| Formula | System | Theory | Remark | Result |
|---|---|---|---|---|
| an isolated pair of neutral Na and Cd atoms | lowest electronic state found, head-on collision, by centre-of-mass energy | scalar-relativistic ωB97M-V | not checked against measurements | minimum interatomic separation R_min in a collision at 1 eV 2.274 angstrom; minimum interatomic separation R_min in a collision at 3 eV 1.940 angstrom; minimum interatomic separation R_min in a collision at 10 eV 1.566 angstrom; minimum interatomic separation R_min in a collision at 30 eV 1.271 angstrom; minimum interatomic separation R_min in a collision at 100 eV 0.992 angstrom; minimum interatomic separation R_min in a collision at 300 eV 0.735 angstrom |
| B + Br system (two neutral atoms in free space) | lowest-energy electronic solution found, head-on encounter, energy as ECM | scalar-relativistic r2SCAN | not checked against measurements | minimum interatomic separation R_min in a collision at 1000 eV 0.3587 angstrom; minimum interatomic separation R_min in a collision at 3000 eV 0.2143 angstrom |
| Mg + Ge system (two neutral atoms in free space) | lowest-energy electronic solution found, head-on encounter, energy as ECM | scalar-relativistic LDA | not checked against measurements | minimum interatomic separation R_min in a collision at 1 eV 1.880 angstrom; minimum interatomic separation R_min in a collision at 3 eV 1.739 angstrom; minimum interatomic separation R_min in a collision at 10 eV 1.483 angstrom; minimum interatomic separation R_min in a collision at 30 eV 1.180 angstrom; minimum interatomic separation R_min in a collision at 100 eV 0.892 angstrom; minimum interatomic separation R_min in a collision at 300 eV 0.677 angstrom |
| Nb + Ta system (two neutral atoms in free space) | lowest-energy electronic solution found, head-on encounter, energy as ECM | scalar-relativistic r2SCAN | not checked against measurements; lacks spin-orbit coupling, which matters here | minimum interatomic separation R_min in a collision at 1 eV 1.701 angstrom; minimum interatomic separation R_min in a collision at 3 eV 1.650 angstrom; minimum interatomic separation R_min in a collision at 10 eV 1.532 angstrom; minimum interatomic separation R_min in a collision at 30 eV 1.368 angstrom; minimum interatomic separation R_min in a collision at 100 eV 1.146 angstrom |